DFT results

## Sn2ZrF8 (tin zirconium fluoride) (C2/m, #12), (001) plane strained biaxially by -1.2%
HSE06 results
computed smallest direct gap: 5.007 eV

## Ni2B (dinickel boride) (I4/mcm, #140)
optB88-vdW results
density of states within about 0.2 eV of the Fermi level: 0.606 states/eV per atom

## B6P2AsSb3 (P3m1)
vdW-DF-cx results
remark: doubtful: it includes the strain energy of another functional's geometry
formation energy: 0.17 eV/atom

## La3As2S (Immm)
PBEsol results
elastic Debye temperature: 295.2 K

## Ga7NAs6 (R3m)
HSE06 results
computed band gap: 0.00 eV

## CsIrTe2 (cesium iridium telluride) (R-3m, #166), +2.25% strain applied along the [0001] axis
AM05 results
computed band gap: 0.80 eV

## CsCl-type CoFe
GW (G0W0@PBEsol) results
density of states within about 0.2 eV of the Fermi level: 0.438 states/eV per atom
spin polarisation near the Fermi level: -29.85 %

## LiBaTlSb2 (lithium barium thallium antimonide) (I-4m2, #119)
SOGGA11 results
density of states within about 0.2 eV of the Fermi level: 0.238 states/eV per atom

## Ru3Ga (Fm-3m)
WC results
density of states within about 0.2 eV of the Fermi level: 0.910 states/eV per atom
mean Fermi velocity: 2.301 10⁵ m/s
spin polarisation near the Fermi level: -14.80 %
largest spin moment on one atom: 0.910 μB

## ScPd2Ag (P4/mmm)
PBEsol results
remark: without LO-TO splitting
highest zone-center phonon: 218 cm-1

## Ga3GeCN3 (Pm, #6)
PBEsol results
formation energy: -0.32 eV/atom

## La6MoO12 (lanthanum molybdenum oxide) (R-3, #148)
HSEsol results
computed smallest direct gap: 3.723 eV